First-principles data

Within SCAN, GaAlB<sub>2</sub>N<sub>4</sub> in No. 38 (-0.75% biaxial strain in the (001) plane) is found to have a calculated E<sub>g</sub> (direct) of 3.770 eV. Within r2SCAN+D3(BJ), Cu<sub>2</sub>SiO<sub>3</sub> in No. 36 (-1.6% biaxial strain in the (100) plane) (remark: without LO-TO splitting) is found to have a highest phonon wavenumber at q = 0 (without LO–TO splitting) of 1158 cm⁻¹. Within BLYP+D3(BJ), Na<sub>2</sub>CsNbO<sub>4</sub> in No. 121 (-1% biaxial strain in the (001) plane) is found to have a cell volume per atom of 17.4 Å³ per atom. stannite-type copper cadmium tin sulfide was studied in WC (remark: doubtful: it includes the strain energy of another functional's geometry), where its E<sub>f</sub> equals -0.44 eV per atom.